Formula & Space group & Case & Method & Remark & Result \\
\hline
Al(CH$_3$CH(CH$_2$)CH$_3$)(acac)* → Al(CH$_3$CH(CH$_2$)CH$_3$)* + acac* on Al/Ir-terminated IrAl(110) & - & acac: acetylacetonate & rev-vdW-DF2 & this method puts whole depositions too far uphill & Δ$_r$E for separately adsorbed species 0.91 eV \\
Ru(0001)-(2×2) with 0.25 ML of O in hcp sites & - & O atom (in O2Ru; bonded to Ru, and to Ru of the surface) of reacted RuO4 (split into O2Ru (on Ru) and 2 × O (on Ru)), adsorbed at a surface density of 0.99 × 10¹⁴ per cm² & PBEsol ΔSCF on r2SCAN+rVV10 geometries & its lab check passed, but had no case like this; other products may be lower & O 1s BE (vs. E$_F$, one-point calibration to experiment) 530.09 eV \\
ethylenediamine-mediated aqueous Si–N bond hydrolysis in the Si(NHSiH$_3$)$_2$(OH)-NHSiH$_3$ cluster model of SiN_x & - & 3 added explicit waters, c(etchant) = 1 mol/L, along the associative path & ωB97M-V/C-PCM//B3LYP-D4 & this method missed its lab check & complexation free energy at 25 °C (reactant complex minus separated reactants) 15.2 kJ mol⁻¹; G$_{rel}$ of the 1st TS (forming Si–O bond, 25 °C, zero at separated reactants) 62.8 kJ mol⁻¹; relative free energy ΔG of the adduct IM1 at 25 °C (separated reactants taken as zero) 59.1 kJ mol⁻¹; second-intermediate free energy referenced to the free reactants (adduct, 25 °C) 45.4 kJ mol⁻¹; G$_{rel}$ of the 3rd TS (H transfer, T = 25 °C, zero at separated reactants) 67.8 kJ mol⁻¹; G(INT3, adduct) − G(separated reactants) at 25 °C 26.4 kJ mol⁻¹ \\
AlN(0001) slab in which three of every four top aluminum atoms carry NH$_2$ and the fourth carries NH$_3$ & - & reaction N-H* + Mo(cht)(CO)3 → N-Mo(CO)3(cht·H)* (Mo(cht)(CO)3 = tricarbonyl(cycloheptatriene)molybdenum), lateral cell area: 1.00 nm² & rev-vdW-DF2//r2SCAN+rVV10 & not checked against measurements; the polar slab has an unscreened field & reaction energy from the separated reactants to the adsorbed products, with the surface annealed 1.31 eV \\
uncovered TiN(100) vs. amorphous Si$_3$N$_4$ functionalized with NH$_2$ at 4.3/nm² and NH at 4.3/nm² & - & initial uptake of RuO4 after the inhibitor trimethoxy(propyl)silane (100 Pa; a full layer wherever it stays), precursor pressure of 10 Pa & transition-state theory on r2SCAN+rVV10 (no better than guessing on published processes) & this method missed its lab check on sticking probabilities; first steps on ideal surfaces, not a film's selectivity; one patch of a glass that a learned potential made; the limits are for a further step that takes 1 s or no time; the slab has a lower form; this approach missed its lab check on selectivity & log₁₀ of uptake rate on TiN(100) over Si$_3$N$_4$ (lower limit, 150 °C) 7.5; log₁₀ of uptake rate on TiN(100) over Si$_3$N$_4$ (lower limit, 250 °C) 6.9; log₁₀ of uptake rate on TiN(100) over Si$_3$N$_4$ (lower limit, 350 °C) 6.4; upper limit of log10 of the uptake rate on TiN(100) over that on Si$_3$N$_4$ at 150 °C 10.4; upper limit of log10 of the uptake rate on TiN(100) over that on Si$_3$N$_4$ at 250 °C 9.2; upper limit of log10 of the uptake rate on TiN(100) over that on Si$_3$N$_4$ at 350 °C 8.4 \\
hydroxylated alpha-phase Al$_2$O$_3$ (0001) with 15.3 × 10¹⁴ bridging OH groups per cm² & - & surface O atom (bonded to H and 2 Al, and to Hf of the adsorbate; donating 2 H bonds to O; level with the adsorbate-free surface's top heavy atom; one of 3 alike) beside intact adsorbed HfI4, adsorbed at a surface density of 0.73 × 10¹⁴ per cm² & HSE06 ΔSCF on r2SCAN+rVV10 geometries & its lab check passed, but had no case like this & O 1s core-level binding energy (CLBE, from the surface's pre-adsorption vacuum level, aligned to one measured peak) 536.09 eV; XPS chemical shift of O 1s from the substrate component 1.94 eV \\
reduced-density amorphous InGaZnO$_4$ (ρ = 5.24 g cm⁻³) & - & O atom (bonded to 4 In; 3.95 Å from the defect) at an O vacancy (charge 0; the missing O was bonded to 2 In and 2 Zn; nearest metals In at 1.7 Å, Zn at 1.9 Å, In at 2.1 Å, Zn at 2.1 Å and Ga at 3.4 Å) & HSE06 on r2SCAN geometries & such values missed their lab check; a learned potential made the glass & NQCC C_Q for ¹⁷O -2.38 MHz \\
amorphous InGaZnO_x (In/Ga/Zn molar ratio 2/1/3) & - & Zn atom (bonded to 5 O; to 4 O without the defect; 3.00 Å from the defect) at interstitial H (charge -1; as a hydroxyl; nearest metals Zn at 2.3 Å, Zn at 2.4 Å, Zn at 2.5 Å, In at 2.5 Å and Zn at 2.7 Å) & HSE06 on r2SCAN geometries & such values missed their lab check; a learned potential made the glass; it may ionize in a larger cell; metals trap two of the electrons, and in HSE06 such forms are almost never as stable as charge +1; includes a lasting rearrangement of the glass; the sign means little, as η is near 1 & C_Q(⁶⁷Zn) 14.4 MHz \\
α-cristobalite SiO$_2$(101) with 4.9 Si-CH$_3$ per nm² and adsorbed HCl & - & molecular adsorption, coverage 0.61 nm⁻² & ωB97M-V//r2SCAN+rVV10 & not checked against measurements & adsorption energy (negative if bound) -0.30 eV \\
a free-standing (001) film of 16 cation layers cut from rutile (P42/mnm) GeO2 & - & bare & r2SCAN+rVV10 & not checked against measurements; the k-mesh can miss a band edge & average bulk-based EA of the two surfaces 4.66 eV \\
Si(OEt)4 adsorbed on Si(100)-(2×1), with one NH2 and one H on each dimer, and every NH2 on the same side of the row & - & molecular adsorption, coverage 0.85 nm⁻² & RPBE-D3//r2SCAN+rVV10 & not checked against measurements & adsorption energy (negative if bound) -0.76 eV \\
IrCl3/SiH3Cl thermal ALD process for IrSi on Si-terminated IrSi(011) (b < a < c) & - & doses: 10 Pa for 2 s then 100 Pa for 10 s, with 5 s purges & a mean-field microkinetic model on optB88-vdW//rev-vdW-DF2 (worse than guessing on published processes) & this model missed its lab check; growth from the precursor alone may be false; some by-products' volatility is assumed; saturation is unsure, as dense layers rebuild the surface; unlimited, CVD-like growth from an endless supply of gas & net areal density of Ir atoms added per cycle at 400 °C 2100 atoms/nm²; net areal density of Si atoms added per cycle at 400 °C 2600 atoms/nm² \\
clean RuAl(110) & - & C atom (in C4F3; bonded to C, and to 2 Ru and Al of the surface) of reacted hexafluorobutadiene (split into 3 × F (on Al and Ru) and C4F3 (on Al and Ru)), adsorbed at a surface density of 1.00 × 10¹⁴ per cm² & r2SCAN ΔSCF on r2SCAN+rVV10 geometries & its lab check passed, but had no case like this; other products may be lower & C 1s BE (vs. E$_F$, one-point calibration to experiment) 283.26 eV \\
surface reaction CH$_3$CCHCH* → CH$_2$CCHCH* + H* on the Si-terminated PtSi(011) surface (axes b < a < c) & - & - & r2SCAN+rVV10//rev-vdW-DF2 & the same calculation in rev-vdW-DF2 missed its lab check & activation energy from the adsorbed reactant 1.23 eV \\
missing N atom near the interface of a Si$_3$N$_4$ film on Si(001) & - & d = 2.4 Å from interface 1 into a-Si$_3$N$_4$, local coordination 3 × Si & HSE & one site in one model; a metastable level; this method missed its lab check & E(0/-1) − E$_V$, with E$_V$ of Si 0.22 eV; E$_C$ − E$_t$ (0/-1, Si) 0.91 eV; ε(0/-1) − E$_{VBM}$, a-Si$_3$N$_4$ 1.67 eV; conduction band minimum of amorphous Si$_3$N$_4$ minus the (0/-1) charge transition level 2.77 eV \\
SiGe (F-43m) with Bi replacing 3.7% of the Si atoms (8.7×10²⁰ cm⁻³) & - & ordered alloy supercell, periodic charge-neutral doping, pristine r2SCAN lattice constants, SOC not included & LAK on r2SCAN geometries & the same calculation in HSE06 missed its lab check & theoretical E$_g$(charged) − E$_g$(neutral) for the undoped host with as many extra electrons in jellium -0.004 eV; optical mass of the pristine host at the same free-electron density with compensating jellium 0.385 m_0; unscreened ω$_p$ of the jellium-compensated pristine host at equal electron concentration 1.76 eV \\
4H-SiC(11-20):H & - & reaction SiCl2(g) + H* → SiHCl2* (insertion in a surface bond) at a surface Si atom, 1.07 nm² slab cell & ωB97M-V//r2SCAN+rVV10 with a CCSD(T) cluster correction & not checked against measurements & precursor-state adsorption energy before reaction (negative = bound) -0.48 eV; reaction energy relative to the separated reactants -1.56 eV \\
a-Ta$_2$O$_5$ with an OH site density of 4.7 sites/nm² & - & reaction O-H* + Hf(NMe2)4 → O-Hf(NMe2)3* + HNMe2 (Hf(NMe2)4 = tetrakis(dimethylamido)hafnium) at a full inhibitor layer of trimethoxy(propyl)silane (bound by Si(nPr)(OMe)3 + H* → SiC5H13O2* + CH4O; 1.6 per nm²), lateral cell area: 1.27 nm² & optB88-vdW//r2SCAN+rVV10 & not checked against measurements; one patch of a glass that a learned potential made; other bonds change too; the slab has a lower form & transition-state level, with the zero of energy at the separated reactants -1.61 eV; ΔE$_r$ for forming the adsorbed products from the non-interacting reactants -2.21 eV; reaction energy including product desorption, relative to the separated reactants -1.91 eV \\
electron-attachment-induced fragmentation of vapor-phase HfOCl$_2$ into HfCl$_2$⁻ and neutral O & - & - & CCSD(T)//ωB97X-D3(BJ) & not checked against measurements & 0 K thermochemical limit for the reaction 5.90 eV \\
gaseous Sc(OMe)2 & - & name: dimethoxoscandium & binary-encounter-Bethe (BEB) theory on Hartree-Fock orbitals with an ωB97M-V threshold & not checked against measurements; Hartree-Fock's electronic state may differ from DFT's & total electron-impact ionization cross section at 8 eV 0.806 Å²; total electron-impact ionization cross section at 10 eV 1.39 Å²; total electron-impact ionization cross section at 12 eV 1.89 Å²; total electron-impact ionization cross section at 15 eV 3.15 Å²; total electron-impact ionization cross section at 20 eV 5.48 Å²; total electron-impact ionization cross section at 30 eV 9.01 Å² \\
β-Si3N4(0001) with 6.0 NH2 and 6.0 NH per nm² & - & C atom (in C9H24HfN3; bonded to 3 H and C; one of 3 alike) of the adsorbed product of the step N-H* + Hf(NEtMe)4 → N-Hf(NEtMe)3* + HNEtMe, coverage 0.67 per nm² & PBEsol ΔSCF on r2SCAN+rVV10 geometries & not checked against measurements; the product may have lower forms & C 1s binding energy shift relative to C bonded to 3 H and one C in gas-phase Hf(NEtMe)4 -1.37 eV \\
monoclinic HfO$_2$ & - & carbon dopant on an oxygen site adjacent to a fluorine dopant on an oxygen site, most favourable atomic arrangement for each defect charge & DD-r2SCAN & its two charges lie on unlike sites or axes; not checked against measurements & (+2/-1) CTL above the VBM 3.22 eV; pressure coefficient of the (+2/-1) charge transition level with respect to the valence band edge 15 meV/GPa; d[E$_C$ − ε(+2/-1)]/dP -7 meV/GPa \\
Zn substituting for one Si atom 2.1 Å beneath the Ru/Si-terminated (110) surface of CsCl-type RuSi & - & - & r2SCAN+rVV10 on rescaled rev-vdW-DF2 geometries & the same calculation in rev-vdW-DF2 missed its lab check on pure metals & energy to replace one silicon atom with zinc using the elemental solids as reservoirs 0.98 eV; energy of the impurity at this site relative to the same kind of site 4.2 Å deep (negative means more stable here) 0.30 eV \\
S + S system (two neutral atoms in free space) & - & ΔE = E$_{pair}$ − ΣE_atom, lowest electronic state identified & scalar-relativistic PBE0 & not checked against measurements & interaction potential at an internuclear distance of 0.15 Å 9256.5 eV; interaction potential at an internuclear distance of 0.2 Å 5338.9 eV; interaction potential at an internuclear distance of 0.25 Å 3355.8 eV; interaction potential at an internuclear distance of 0.3 Å 2277.8 eV; interaction potential at an internuclear distance of 0.35 Å 1656.7 eV; interaction potential at an internuclear distance of 0.4 Å 1203.7 eV \\
reaction Rh(cod)(Cp)* → Rh(cyclo[CCHCHCHCH])(cod)* + H* on Rh(111) precovered with 10.2 H per nm² & - & 1.57 nm² cell, cod: 1,5-cyclooctadiene & RPBE//rev-vdW-DF2 & the barrier may be too high, as the path starts above the reactants' lowest state & ΔΔE_TS (covered − clean, each vs. gas phase) 0.12 eV \\
sulfur substituted for nickel at the coincidence-site-lattice (CSL) interface of NiAl(110) and Ru(0001) & - & 0.93 nm² of interface per solute atom, supercell with 8:15 surface cells, rotation angle 30°, in-plane strains in Ru of -0.2% and -2.2% & RPBE & the same calculation in r2SCAN missed its lab check; an idealized interface, with no sites tried inside the Ru; the conductor would break within itself first & change in ideal work of separation per segregant atom, Rice-Wang thermodynamic model, segregant on the NiAl fracture surface (negative if embrittling) -1.33 eV \\
gas-phase ion-pair formation e⁻ + Mo(tBu)F5 → MoF5⁻ + tBu⁺ + e⁻ & - & - & PBE0-D3(BJ)//ωB97X-D3(BJ) & not checked against measurements & 0 K thermochemical limit for the reaction 4.43 eV \\
Si$_{27}$C$_{18}$O$_{45}$H$_{54}$ supercell representing low-k OSG (SiCOH) with 2 terminal methyls per 3 Si & - & reaction Si-CH3 + H2S → Si-SH + CH4 of one molecule with one Si-CH3 bond, one typical bond, r = 1.84 Å, θ(Si–C–X) = 111°/111°/111°, nearest neighbors of attacked Si: 3 O and 1 C, of leaving C: 3 H and 1 Si & r2SCAN on r2SCAN+rVV10 geometries & the same calculation in r2SCAN+rVV10 missed its lab check on reaction energies; the glass is a bond-switching model & final-state energy relative to the free reactant molecule and pristine glass (by-product in the gas phase, negative if exoergic) -0.62 eV \\
fourth transition state in the aqueous cleavage of the Hf-O bond of Hf(OH)3-OZr(OH)3 (a cluster model of doped or mixed HfO2) by H3PO4 & - & 3 further explicit waters, etchant at 1 mol/L, a path on which the metal first binds the new group; at this point: 2 H transfers & ωB97M-V/SMD//B3LYP-D4 & - & WBI of the Hf–O bond to the leaving group 0.30; IAO net charge q(Hf) of the central atom 1.72 e; IAO charge on the leaving O -0.75 e \\
Ir & Fm-3m, cubic & As on Ir's site at the intrinsic stacking fault on (111) & RPBE on r2SCAN geometries & not checked against measurements & segregation energy at the site closest to the fault plane (negative = bound) -0.322 eV \\
θ-CuAl$_2$ & - & cadmium dopant on a copper site & GGA-PBEsol & not checked against measurements & change in defect formation energy at -1.5% volumetric strain under hydrostatic deformation 143 meV; change in defect formation energy at +1.5% volumetric strain under hydrostatic deformation -138 meV; strain-induced change in formation energy, (001) biaxial strain of -2% 225 meV; strain-induced change in formation energy, (001) biaxial strain of +2% -183 meV; change in defect formation energy at -1% strain under uniaxial stress along [100] 34 meV; change in defect formation energy at +1% strain under uniaxial stress along [100] -30 meV \\
gaseous Ge2⁺ & - & quartet, cation of: digermanium & ωB97M-V//ωB97X-D3(BJ) & the doublet is spin-contaminated, so the true gap may differ much & electronic energy of the S = 1/2 state relative to the S = 3/2 state 0.22 eV \\